| Compound | Theory | Result |
|---|---|---|
| NbAs(103) [I4$_{1}$md]/Rh(111) [Fm$\bar{3}$m] junction | r2SCAN+rVV10 | work of interfacial separation 3.75 J/m^2; minimum atom–atom distance between film and substrate 2.35 Å; Φ(NbAs) − Φ(Rh) -0.321 eV |
| Fd-3m Ge(100) on Pm-3m BaSnO3(110), fit 3 | r2SCAN+rVV10 | work of interfacial separation 1.52 J/m^2; minimum atom–atom distance between film and substrate 1.79 Å; interfacial dipole shift -0.0395 eV |
| Sn(110) [I4$_{1}$/amd]/Zr$_{3}$AlN(010) [Cmcm] junction, coincidence cell 4 | r2SCAN+rVV10 | work of interfacial separation 3.07 J/m^2; minimum atom–atom distance between film and substrate 2.90 Å; Φ(Sn) − Φ(Zr$_{3}$AlN) 0.517 eV |
| Pd$_{2}$Si(11$\bar{2}$1) [P$\bar{6}$2m]/Cu$_{2}$GeTe$_{3}$(121) [Imm2] junction | r2SCAN+rVV10 | work of interfacial separation 1.38 J/m^2; minimum atom–atom distance between film and substrate 2.37 Å; Φ(Pd$_{2}$Si) − Φ(Cu$_{2}$GeTe$_{3}$) 0.719 eV |